- CaMnFeSi2 (space group I-4m2), (100) surface, 7.7 Å film: HSE06 hybrid DFT theoretical band gap 0.00 eV
- La2RhAs2 (space group P63/mmc), (11-20) surface, 8.5 Å film: HSE12 theoretical band gap 0.00 eV
- Hf2TlC (space group P63/mmc), (10-10) surface, 14.3 Å film: MS-PBEl theoretical band gap 0.00 eV
- AgGaP₂Se₆ (space group P3̄1c, No. 163), 2D form, 2-layer stack: HSE06+D3 theoretical band gap 1.74 eV; vs experimental value: bulk AgGaP2Se6 (α, orthorhombic, Pbca): band gap 2.6 eV
- BeZnS2 (space group Pna21), (100) surface, 9.3 Å film: HSE06 hybrid DFT theoretical band gap 4.32 eV
- CsAlSe2 (space group C2/c): HSE06 hybrid DFT theoretical band gap 3.75 eV
- AgTbTe₂(1 0 0) surface (space group P4̄2₁m, No. 113), thickness t = 6.9 Å: HSE06 hybrid DFT (remark: not the ground state) theoretical band gap 1.92 eV
- Cl₂GeY₂ (space group P3̄m1, No. 164): LDA (VWN) (remark: doubtful: the gap is so narrow that the bands may be crossed or inverted) theoretical band gap 0.02 eV
- Zr2PtPd (space group Pmn21): HSE06 hybrid DFT theoretical band gap 0.00 eV
- silver nickel oxide(1 0 0) surface (space group C2/m, No. 12), thickness t = 15.6 Å: PBEsol+DMFT theoretical band gap 0.00 eV
- NbRu3Ni2Al4 (space group Amm2), (010) surface, 4.2 Å film: HISS theoretical band gap 0.00 eV
- AlGa₂Pd₂, (101̄0)-oriented film, thickness t ≈ 11 Å (ordered-cell indices), Sn substitution at the outermost Ga sites: HSE06 hybrid DFT theoretical band gap 0.00 eV
- Nb₄Pd₉Pt₃ (space group Cm, No. 8): GGA-PBEsol theoretical band gap 0.00 eV
- zinc monoxide(112̄0) surface (space group R3m, No. 160), thickness t = 8.1 Å: r2SCAN meta-GGA theoretical band gap 1.71 eV; vs experimental value: ZnO (phase not stated): band gap 3.4 eV (intrinsic, undoped)
- diiron silicide(112̄0) surface (space group P3̄m1, No. 164), thickness t = 5.8 Å: PBEsol+DMFT theoretical band gap 0.00 eV
- Co₉Ta₂W, (0001)-oriented film, slab thickness ca. 12 Å, Miller indices {111} referred to the underlying cubic lattice: HSE06 hybrid DFT theoretical band gap 0.00 eV
- GaAl4N2P3 (space group I-4m2), (100) surface, 5.4 Å film: HISS (remark: doubtful: so small a gap may close between the k-points) theoretical band gap 0.06 eV
- F₆Mg₂Pb (space group P3̄1m, No. 162): HSE06 hybrid DFT theoretical band gap 6.75 eV
- HfZn₅Zr₄ (space group P4/mmm, No. 123): optB88-vdW theoretical band gap 0.00 eV
- Ba₄Ca₂Sr₃(0 1 0) surface (space group C2/m, No. 12), thickness t = 6.7 Å: HSE06 hybrid DFT theoretical band gap 0.00 eV
- CoIr₂Pt(112̄0) surface (space group R3m, No. 160), thickness t = 6.7 Å: HSE06 hybrid DFT theoretical band gap 0.00 eV
- Au₄Co₃CuIn₄ (space group P2/m, No. 10): vdW-DF-cx theoretical band gap 0.00 eV
- Ag₂MgZn(1 1 0) surface (space group Fm3̄m, No. 225), thickness t = 4.5 Å: BLYP theoretical band gap 0.00 eV
- Ag₂RhZn₃ (space group P4/mmm, No. 123): HSE03 theoretical band gap 0.00 eV
- Ta2Mo2C3 (space group C2/m), (001) surface, 5.2 Å film: GGA-PBEsol theoretical band gap 0.00 eV
- AsPd₂Te(112̄0) surface (space group P6̄m2, No. 187), thickness t = 9.9 Å: HSEsol theoretical band gap 0.00 eV
- CsS₂V(0 0 1) surface (space group C2/c, No. 15), thickness t = 10.3 Å: GGA-PBEsol theoretical band gap 0.26 eV
- Cs2CdNiF6 (space group Fm-3m): HSE06 hybrid DFT (remark: not the ground state) theoretical band gap 5.53 eV
- InSiTe₃ (space group P3̄1m, No. 162), 2D form, thickness 1 layer: HSE06+D3 theoretical band gap 1.49 eV
- SrNiAs2 (space group Cmcm), (100) surface, 8.7 Å film: vdW-DF theoretical band gap 0.00 eV
- MgPb2S2Se (space group P-3m1), (11-20) surface, 8.1 Å film: HSE06 hybrid DFT theoretical band gap 2.35 eV
- Au₂CaIn(101̄0) surface (space group P6₃/mmc, No. 194), thickness t = 8.1 Å: HSE06 hybrid DFT theoretical band gap 0.00 eV